{"formula": "Na2AgAs", "sg": "Cmcm, orthorhombic", "xc": "GW (G0W0@r²SCAN)", "computed E_gap [eV]": 1.07}
{"formula": "CuAg3Br4", "sg": "P-43m, cubic", "xc": "r²SCAN+D3(BJ)", "electron band mass [m₀]": 0.22}
{"formula": "CaAg2SiSe2S2", "sg": "C2", "xc": "MACE-MPA-0 (machine-learned potential)", "ΔH_f [eV per atom]": -0.75}
{"formula": "LaFClI", "sg": "R3m, rhombohedral", "case": "under biaxial strain of +0.75% in the (0001) plane", "xc": "PET-MAD-S 1.6+D3(BJ) (machine-learned potential)", "remark": "without LO-TO splitting", "highest optical phonon frequency at Γ [cm^-1]": 287}